Simulation summary

With r2SCAN+rVV10, we obtain for Ge2AlTaO6 (R-3, no. 148) (ordered, space group R-3, 100% unlike pairs) an effective mass of electrons of 1.53 m_e.